We ran r2SCAN ΔSCF on r2SCAN+rVV10 geometries on a C atom (in a molecule with no bond to the surface; bonded to 3 C and Hf; one of 2 alike) of intact adsorbed Hf(MeCp)2Me(OMe) on hydroxylated α-cristobalite SiO₂(101) (single silanols, 4.9 OH/nm²) (adsorption density 0.61 nm⁻²) (remark: not checked against measurements) and found that its core-level C 1s binding-energy shift (relative to C bonded to 3 C and Hf in gaseous Hf(MeCp)2Me(OMe)) is 0.10 eV, its initial-state part of the C 1s shift (relative to C bonded to 3 C and Hf in gaseous Hf(MeCp)2Me(OMe)) is 0.62 eV and its final-state (screening) part of the C 1s shift (relative to C bonded to 3 C and Hf in gaseous Hf(MeCp)2Me(OMe)) is -0.52 eV.